DFT results

DFT (r2SCAN) run on SrZn4 (Cmcm, no. 63) finished: mean Bader basin volume (Sr) = 19.3 Å³, mean Bader basin volume (Zn) = 20.2 Å³
DFT (r2SCAN) run on Eu2Te4O11 (C2/c, no. 15) finished: net magnetic moment = 0.7 μB/atom
DFT (r2SCAN) run on Mg3Ag3Sn (P63/m, no. 176) finished: formation energy = -0.1 eV/atom
r2SCAN+rVV10 run on C7H5Cl2O2Re (P21/m, no. 11) finished: quadrupole coupling size (O) = 0.553 MHz, highest NQR line (O) = 0.148 MHz, field gradient Vzz (Cl) = 21.6 ×10²¹ V/m², field gradient's asymmetry (Cl) = 0.08, quadrupole coupling size (Cl) = 42.8 MHz, highest NQR line (Cl) = 21.4 MHz
DFT (r2SCAN) run on MnRuRhZn (F-43m, no. 216) finished: reflectance (450 nm) = 56 %, reflectance (550 nm) = 56 %, reflectance (633 nm) = 60 %, reflectance (650 nm) = 60 %
DFT (r2SCAN) run on LaB5O9 (P21/c) finished: bulk over shear modulus = 1.72, longitudinal sound speed = 6.75 km/s, transverse sound speed = 3.86 km/s, mean sound speed = 4.29 km/s, Debye temperature = 594 K, minimum lattice thermal conductivity = 1.7 W/(m K)
DFT (r2SCAN) run on MgZr3Rh4 (R-3m) (remark: elastically unstable) finished: elastic constant (C11) = 217 GPa, elastic constant (C12) = 148 GPa, elastic constant (C13) = 120 GPa, elastic constant (C33) = 244 GPa, elastic constant (C44) = 3.9 GPa, elastic constant (C14) = -28.6 GPa
r2SCAN+rVV10 run on SrBiSb2 (P4/mmm, no. 123) finished: shear modulus = 13.5 GPa, Young's modulus = 37.3 GPa, Poisson ratio = 0.38, density = 7.55 g/cm³, hydrostatic bulk modulus = 50.3 GPa, universal anisotropy index = 1.7
DFT (r2SCAN) run on Sc4Rh2PtIn (R-3m, no. 166) finished: colour CIELAB (L*) = 65, colour CIELAB (a*) = 9, colour CIELAB (b*) = 2, colour CIELAB (C*) = 10
r2SCAN+rVV10 shifted to the HSE06 gap run on RbTl2LaCl6 (R3, no. 146) finished: refractive index at long wavelengths = 1.77, electronic permittivity = 3.12, refractive index at 589 nm = 1.80, birefringence at long wavelengths = 0.023, birefringence at 589 nm = 0.025, Abbe number = 30
r2SCAN+U+rVV10 run on CsNaWBr6 (P-31c, no. 163) finished: calculated least direct gap = 1.57 eV, calculated band gap with spin-orbit coupling = 1.37 eV
DFT (r2SCAN) run on AgRuF7 (P21/c) finished: formation energy = -1.8 eV/atom
r2SCAN+U run on LaCo3Cr4O12 (Im-3) finished: shear modulus = 107 GPa, Young's modulus = 276 GPa, Poisson ratio = 0.29, density = 5.99 g/cm³, hydrostatic bulk modulus = 221 GPa, universal anisotropy index = 0.22
DFT (r2SCAN) run on Fe2VTe4 (C2/m) finished: elastic constant (C44) = 28.4 GPa, elastic constant (C55) = 14.1 GPa, elastic constant (C66) = 10.7 GPa, elastic constant (C15) = 4.4 GPa, elastic constant (C25) = 10.3 GPa, elastic constant (C35) = 17.2 GPa
DFT (r2SCAN) run on LaYIn (I4mm, no. 107) finished: states at the Fermi level per eV per atom of its element (La 5d) = 0.58, states at the Fermi level per eV per atom of its element (La 4f) = 0.062, states at the Fermi level per eV per atom of its element (Y 4d) = 0.56, states at the Fermi level per eV per atom of its element (In 5s) = 0.010, states at the Fermi level per eV per atom of its element (In 5p) = 0.35
DFT (r2SCAN) run on LaPdGeP (P4/nmm) finished: reflectance (450 nm) = 46 %, reflectance (550 nm) = 38 %, reflectance (633 nm) = 33 %, reflectance (650 nm) = 32 %
DFT (r2SCAN) run on Ti6IrZn (Amm2) finished: formation energy = -0.3 eV/atom
r2SCAN+U run on Na2U2O5F2 (I4/mmm, no. 139) finished: electrons per atom (filled shells, F 2p) = 5.6, band centre from the valence band top (filled shells, F 2p) = -4.29 eV
r2SCAN+U run on BaTi8O16 (C2/c, no. 15) finished: field gradient Vzz (Ba) = 6.07 ×10²¹ V/m², field gradient's asymmetry (Ba) = 0.47, quadrupole coupling size (Ba) = 34.7 MHz, highest NQR line (Ba) = 17.9 MHz
DFT (r2SCAN) run on Y2PdSn4 (Amm2) finished: calculated band gap with spin-orbit coupling = 0.00 eV
DFT (r2SCAN) run on Y5In2Ga (Pbam, no. 55) finished: electrons per atom (filled shells, Y 4d) = 2.0, band centre from the Fermi level (filled shells, Y 4d) = -1.44 eV, electrons per atom (filled shells, In 5s) = 1.2, band centre from the Fermi level (filled shells, In 5s) = -5.57 eV, electrons per atom (filled shells, In 5p) = 2.5, band centre from the Fermi level (filled shells, In 5p) = -1.54 eV
DFT (r2SCAN) run on LaTaN3 (C2/m, no. 12) finished: field gradient Vzz (La) = 24.5 ×10²¹ V/m², field gradient's asymmetry (La) = 0.10, quadrupole coupling size (La) = 122 MHz, highest NQR line (La) = 26.1 MHz, field gradient Vzz (Ta) = 11.7 ×10²¹ V/m², field gradient's asymmetry (Ta) = 0.45
DFT (r2SCAN) run on CaOBr2 (Cm, no. 8) finished: calculated band gap = 2.5 eV
DFT (r2SCAN) run on Y2PtAg (Fm-3m) finished: volume = 22 Å³/atom